First-principles data

1. Ga on As's site near the interface of Al2O3 on cation-terminated In0.5Ga0.5As(001), 8.0 Å into the In0.5Ga0.5As from interface 1, the upper cation-terminated (001) face of In0.5Ga0.5As against Al2O3, at a site bonded to 2 Ga + 2 In: r2SCAN (remark: one site in one model; one charge is only metastable; the same calculation in HSE06 missed its lab check) thermodynamic charge transition level ε(+1/0) referenced to the In0.5Ga0.5As valence band maximum -0.22 eV, thermodynamic charge transition level ε(0/-1) referenced to the In0.5Ga0.5As valence band maximum 0.22 eV, thermodynamic charge transition level ε(-1/-2) referenced to the In0.5Ga0.5As valence band maximum 0.59 eV